## Si(100)-(2×1) surface with every surface dimer terminated by one H per atom, etch step (*Si)2(*SiH)SiCl + Cl(g) → Si-Cl-Si, with the radical bridging the two atoms whose bond has parted (Cl• breaking the Si-Si dimer bond), periodic surface cell, 1.18 nm² in area
r2SCAN+rVV10 results
remark: its electronic state is in doubt; without the halogen atom's spin-orbit coupling
difference in zero-point vibrational energy between the product and the separated reactants: 0.03 eV

## otherwise adsorbate-free Si(001)-(2×1) slab containing rebonded SB steps, reaction Br* + H* → HBr(g) (recombinative desorption) at two neighbouring rebonded atoms at a step's foot (Si-Br and Ge-H), slab model with a 4.73 nm² lateral cell
r2SCAN+rVV10 results
remark: a structure isn't fully relaxed; the steps were kept buckled, though a level form with spins is lower in some methods
difference in zero-point energy between the separated products and the reactant state (products minus reactant): -0.08 eV